DFT results

the aqueous cleavage of the Si-N bond of SiF3-N(SiH3)2 (a cluster model of silicon nitride) by OH⁻ (4 further explicit waters, etchant at 1 mol/L, associative path) was studied in PBE0-D3(BJ)/SMD//B3LYP-D4 (remark: this method missed its lab check; the change with temperature is unreliable; ωB97M-V's Si-N barriers are far below those from measured etch rates), where its log10 of the Eyring rate per bond in s⁻¹ (80 °C, 1 mol/L of etchant) equals 2.0.
the aqueous cleavage of the Si-Cl bond of Si(SiH3)3-Cl (a cluster model of silicon after a halogen's etch) by water (1 further explicit water, in pure water, direct path with no adduct) was studied in ωB97M-V/C-PCM//B3LYP-D4 (remark: this method missed its lab check; the change with temperature is unreliable; rough, as its top isn't a saddle; a lower path may exist), where its log10 of the Eyring rate per bond in s⁻¹ (80 °C, in pure water) equals -0.5 and its log10 of the Eyring rate per bond in s⁻¹ (160 °C, in pure water) equals 0.7.
Within ωB97M-V/C-PCM//B3LYP-D4, the aqueous oxidation of the Si-Si bond of SiH(OSiH3)(SiH3)-SiH3 (a cluster model of silicon's native oxide) by H2SO5 (+3 explicit H2O, [preassociated etchant] = 1 M, stepwise oxidation) (remark: this method missed its lab check; the change with temperature is unreliable) is found to have a log10 of the Eyring rate per bond in s⁻¹ (80 °C, 1 mol/L of preassociated etchant) of -4.8 and a log10 of the Eyring rate per bond in s⁻¹ (130 °C, 1 mol/L of preassociated etchant) of -3.8.
Within LC-ωPBE-D3(BJ)/SMD//B3LYP-D4, the aqueous cleavage of the Si-Si bond of Si(OH)2-Si on an edge of a ten-atom cage cut from silicon and capped with H, as on a (100) face (a cluster model of silicon) by acid hydrolysis with H3O⁺ (3 extra explicit H2O, [etchant] = 1 M, direct route, no adduct) (remark: this method missed its lab check; the change with temperature is unreliable; probably too high, as the hydronium must stay beside the bond) is found to have a log10 of the Eyring rate per bond in s⁻¹ (80 °C, 1 mol/L of etchant) of -9.1 and a log10 of the Eyring rate per bond in s⁻¹ (160 °C, 1 mol/L of etchant) of -7.2.
Within ωB97M-V/C-PCM//B3LYP-D4, the aqueous H₂O₂/F⁻ oxidation of the Si-C bond of the cluster Si(OH)F₂-CH₂SiH₃, modelling SiC or SiCO (+3 explicit H2O, [preassociated etchant] = 1 M, stepwise oxidation) (remark: this method missed its lab check; the change with temperature is unreliable; probably too high, as this functional overestimates saddles with a long O-O bond) is found to have a log10 of the Eyring rate per bond in s⁻¹ (80 °C, 1 mol/L of preassociated etchant) of -6.8.
Within PBE0-D3(BJ)/SMD//B3LYP-D4, F⁻ attack on a Ti(OH)₃-OTi(OH)₃ cluster representing TiO₂ with Ti–O bond rupture in aqueous medium (1 M etchant, 2 more waters treated explicitly, bond from the metal to the incoming group forms first) (remark: this method missed its lab check; the change with temperature is unreliable; the metal has fewer neighbors than in many solids, so may react far more easily than its film; the metal may hold too few waters; ωB97M-V's barriers on metals are below measured ones; forms with a further bridge, which can be much lower, were left out) is found to have a log10 of the Eyring rate per bond in s⁻¹ (80 °C, 1 mol/L of etchant) of 7.2.
Within ωB97M-V/C-PCM//B3LYP-D4, acid hydrolysis of the Si–O bond in the SiO₂ cluster model Si(OSiH₃)F₂-OSiH₃ by aqueous H₃O⁺ (with 2 extra explicit water molecules and 1 M etchant, via an associative route) (remark: this method missed its lab check; the change with temperature is unreliable; a lower path may exist; probably too high, as the hydronium must stay beside the bond) is found to have a log10 of the Eyring rate per bond in s⁻¹ (80 °C, 1 mol/L of etchant) of -2.1 and a log10 of the Eyring rate per bond in s⁻¹ (160 °C, 1 mol/L of etchant) of -1.0.
Within r²SCAN-D4/SMD//B3LYP-D4, solution-phase oxidation of the Si-Si linkage of SiF₃-Si(GeH₃)₃ (a molecular cluster representing SiGe) by HO₂⁻ in water (extra explicit H2O: 3, etchant: 1 mol/L, reaction type: multistep oxidation) (remark: this method missed its lab check; the change with temperature is unreliable; another path, with a much lower barrier, may be taken instead) is found to have a log10 of the Eyring rate per bond in s⁻¹ (80 °C, 1 mol/L of etchant) of 7.4.
the aqueous-phase oxidation by the ClO⁻ anion of the Si-Si bond in SiHF-Si on a silicon (100) surface modeled by an edge of a ten-atom silicon cage with H termination (extra explicit H2O: 3, etchant: 1 mol/L, reaction type: multistep oxidation) was studied in ωB97M-V/C-PCM//B3LYP-D4 (remark: this method missed its lab check; the change with temperature is unreliable; only the oxidant's O transfer was searched, and its Cl transfer may be much faster), where its log10 of the Eyring rate per bond in s⁻¹ (80 °C, 1 mol/L of etchant) equals 5.7.
water-induced Ta–O bond scission in aqueous TaO(OH)₂-OTaO(OH)₂ (a molecular model of Ta₂O₅) (in water alone, 1 additional explicit solvent water, hydrolytic cleavage) was studied in PBE0-D3(BJ)/SMD//B3LYP-D4 (remark: this method missed its lab check; the change with temperature is unreliable; rough, as its top isn't a saddle; the metal has fewer neighbors than in many solids, so may react far more easily than its film; the metal may hold too few waters; ωB97M-V's barriers on metals are below measured ones; forms with a further bridge, which can be much lower, were left out), where its log10 of the Eyring rate per bond in s⁻¹ (80 °C, in pure water) equals 5.8 and its log10 of the Eyring rate per bond in s⁻¹ (160 °C, in pure water) equals 6.9.
the aqueous cleavage of the Si-Si bond of SiH3-SiH3 (a cluster model of silicon) by NH2O⁻ (3 further explicit waters, etchant at 1 mol/L, associative path) was studied in ωB97M-V/C-PCM//B3LYP-D4 (remark: this method missed its lab check; the change with temperature is unreliable), where its log10 of the Eyring rate per bond in s⁻¹ (80 °C, 1 mol/L of etchant) equals 6.8.
HF₂⁻-mediated Si–O bond breaking with NH₄⁺ participation in the SiO₂ model compound Si(OSiH₃)₃-OSiH₃ in water (associative reaction path, 1 M etchant as a preformed complex, 3 added explicit waters) was studied in r²SCAN-D4/SMD//B3LYP-D4 (remark: this method missed its lab check; the change with temperature is unreliable), where its log10 of the Eyring rate per bond in s⁻¹ (80 °C, 1 mol/L of preassociated etchant) equals 3.2.
the aqueous cleavage of the Si-N bond of Si(OH)3-NHSi(NH2)3 (a cluster model of silicon nitride) by H3PO4 (3 further explicit waters, etchant at 1 mol/L, associative path) was studied in LC-ωPBE-D3(BJ)/SMD//B3LYP-D4 (remark: this method missed its lab check; the change with temperature is unreliable; ωB97M-V's Si-N barriers are far below those from measured etch rates), where its log10 of the Eyring rate per bond in s⁻¹ (80 °C, 1 mol/L of etchant) equals 5.3 and its log10 of the Eyring rate per bond in s⁻¹ (160 °C, 1 mol/L of etchant) equals 5.9.
the aqueous cleavage of the Ge-Si bond of Ge(SiH3)(OH)2-SiH3 (a cluster model of SiGe) by HF2⁻ (6 further explicit waters, etchant at 1 mol/L, associative path) was studied in LC-ωPBE-D3(BJ)/SMD//B3LYP-D4 (remark: this method missed its lab check; the change with temperature is unreliable; ωB97M-V's barriers for Ge and SiGe are far above those from measured etch rates), where its log10 of the Eyring rate per bond in s⁻¹ (80 °C, 1 mol/L of etchant) equals -10.7.
the aqueous cleavage of the Si-Ge bond of SiH(GeH3)(OH)-GeH3 (a cluster model of SiGe) by HF with H3O⁺ (3 further explicit waters, etchant at 1 mol/L, its parts already together, associative path) was studied in PBE0-D3(BJ)/SMD//B3LYP-D4 (remark: this method missed its lab check; the change with temperature is unreliable; ωB97M-V's barriers for Ge and SiGe are far above those from measured etch rates), where its log10 of the Eyring rate per bond in s⁻¹ (80 °C, 1 mol/L of preassociated etchant) equals -3.2.
Within r²SCAN-D4/SMD//B3LYP-D4, the Ge–H bond of GeH(SiH₃)₂–H, a SiGe cluster model, cleaved by HF₂⁻ with NH₄⁺ in water (with 3 extra waters treated explicitly, 1 mol L⁻¹ preassembled etchant, direct pathway involving no adduct) (remark: this method missed its lab check; the change with temperature is unreliable; ωB97M-V's barriers for Ge and SiGe are far above those from measured etch rates) is found to have a log10 of the Eyring rate per bond in s⁻¹ (80 °C, 1 mol/L of preassociated etchant) of -6.2.
Within ωB97M-V/C-PCM//B3LYP-D4, HF-mediated In–N bond scission in the InN model cluster In(OH)F(H₂O)-NHIn(OH)₂(H₂O) in water (1 M etchant, 3 more waters treated explicitly, bond from the metal to the incoming group forms first) (remark: this method missed its lab check; the change with temperature is unreliable; the metal has fewer neighbors than in many solids, so may react far more easily than its film; the metal may hold too few waters; ωB97M-V's barriers on metals are below measured ones; forms with a further bridge, which can be much lower, were left out) is found to have a log10 of the Eyring rate per bond in s⁻¹ (80 °C, 1 mol/L of etchant) of 2.1.
Si–Si backbond cleavage by aqueous HF₂⁻ at SiH-Si in the H-terminated Si9 dimer cluster model of Si(100) (with 3 extra explicit water molecules and 1 M etchant, via an associative route) was studied in ωB97M-V/C-PCM//B3LYP-D4 (remark: this method missed its lab check; the change with temperature is unreliable), where its log10 of the Eyring rate per bond in s⁻¹ (80 °C, 1 mol/L of etchant) equals -4.5.
the ZrF₃-NH₂ + H₃O⁺ acid hydrolysis reaction (aq, Zr–N cleavage, cluster model of oxidized Zr nitride surface) (3 additional explicit water molecules, 1 M etchant, hydrolysis) was studied in PBE0-D3(BJ)/SMD//B3LYP-D4 (remark: this method missed its lab check; the change with temperature is unreliable; the metal has fewer neighbors than in many solids, so may react far more easily than its film; the metal may hold too few waters; ωB97M-V's barriers on metals are below measured ones), where its log10 of the Eyring rate per bond in s⁻¹ (80 °C, 1 mol/L of etchant) equals 5.3 and its log10 of the Eyring rate per bond in s⁻¹ (160 °C, 1 mol/L of etchant) equals 6.8.
Within PBE0-D3(BJ)/SMD//B3LYP-D4, the aqueous cleavage of the Si-O bond of Si(CH=CH2)(CH3)2-OSiH3 (a cluster model of a silylated oxide or low-k film) by OH⁻ (3 further explicit waters, etchant at 1 mol/L, associative path) (remark: this method missed its lab check; the change with temperature is unreliable) is found to have a log10 of the Eyring rate per bond in s⁻¹ (80 °C, 1 mol/L of etchant) of 1.0.
Within r²SCAN-D4/SMD//B3LYP-D4, the aqueous cleavage of the W-O bond of WO2(OH)-OWO2OH (a cluster model of WO3) by F⁻ (6 further explicit waters, etchant at 1 mol/L, a path on which the metal first binds the new group) (remark: this method missed its lab check; the change with temperature is unreliable; the metal has fewer neighbors than in many solids, so may react far more easily than its film; the metal may hold too few waters; ωB97M-V's barriers on metals are below measured ones; forms with a further bridge, which can be much lower, were left out) is found to have a log10 of the Eyring rate per bond in s⁻¹ (80 °C, 1 mol/L of etchant) of 6.4.
Within ωB97M-V/C-PCM//B3LYP-D4, silicon–silicon bond cleavage of SiH₂–SiH₂ in ring SiH₂(SiH₂)₅ by F⁻ in water, modelling amorphous silicon (with 3 extra explicit water molecules and 1 M etchant, via an associative route) (remark: this method missed its lab check; the change with temperature is unreliable) is found to have a log10 of the Eyring rate per bond in s⁻¹ (80 °C, 1 mol/L of etchant) of -1.4.
the aqueous oxidation of the Si-Si bond of Si(OH)3-SiH2CH3 (a cluster model of carbon-doped silicon) by peracetic acid (extra explicit H2O: 3, etchant: 1 mol/L, reaction type: multistep oxidation) was studied in r²SCAN-D4/SMD//B3LYP-D4 (remark: this method missed its lab check; the change with temperature is unreliable), where its log10 of the Eyring rate per bond in s⁻¹ (80 °C, 1 mol/L of etchant) equals 1.8.
Within PBE0-D3(BJ)/SMD//B3LYP-D4, the Si–H bond-breaking reaction of Si(SiH₃)₃–H, a cluster model for Si, with F⁻(aq) (with 6 extra explicit water molecules and 1 M etchant, via an associative route) (remark: this method missed its lab check; the change with temperature is unreliable) is found to have a log10 of the Eyring rate per bond in s⁻¹ (80 °C, 1 mol/L of etchant) of -5.1.